HISS run on m-hafnium dioxide, Co at an interstitial site, M_tot = 0 μ_B at q = -1, M_tot = 1 μ_B at q = -2 (remark: one charge is never the lowest (negative U); this method missed its lab check) finished: (−1/−2) charge transition level above the VBM = 6.28 eV, (−1/−2) charge transition level below the CBM = 0.30 eV
harmonic transition-state theory on RPBE//rev-vdW-DF2 run on MoN(CO)3* → Mo(CO)3* + N* on the Mo/N-terminated β-Mo2N(001) surface finished: log10 of the rate constant of the forward reaction in s⁻¹ at 200 °C = 8.9, log10 of the rate constant of the forward reaction in s⁻¹ at 300 °C = 9.7, log10 of the rate constant of the forward reaction in s⁻¹ at 400 °C = 10.2, log10 of the reverse reaction rate per site in s⁻¹ at unit coverages and 300 °C = 10.5
transition-state theory on r²SCAN+rVV10 (no better than guessing on published processes) run on clean W(110) vs. amorphous SiO2 with 4.1 OH/nm², initial uptake of tricarbonyl(trimethylenemethane)ruthenium after the inhibitor 3-hexyne (100 Pa; a full layer wherever it stays), precursor gas at 10 Pa (remark: this method missed its lab check on sticking probabilities; first steps on ideal surfaces, not a film's selectivity; one patch of a glass that a learned potential made; the limits are for a further step that takes 1 s or no time; the reference surface relaxed to a lower form; the slab has a lower form; this approach missed its lab check on selectivity; uptake on W(110) is rough) finished: lower bound on log10(r_uptake on W(110) / r_uptake on SiO2) at 250 °C = -21.2, lower bound on log10(r_uptake on W(110) / r_uptake on SiO2) at 350 °C = -18.0, orders of magnitude by which uptake on W(110) is faster than on SiO2 at 250 °C, upper limit = -19.7, orders of magnitude by which uptake on W(110) is faster than on SiO2 at 350 °C, upper limit = -14.7
B3LYP-D4/C-PCM run on the first intermediate in the aqueous cleavage of the Si-N bond of Si(NHSiH3)2(NH2)-NHSiH3 (a cluster model of silicon nitride) by acid hydrolysis with H3O⁺, 3 further explicit waters, etchant at 1 mol/L, associative path; at this point: adduct finished: length of the Si–N bond to the leaving group = 1.747 Å, silicon–oxygen distance in the new bond = 1.916 Å, angle between the newly bound group and the leaving group at the reaction center = 87 °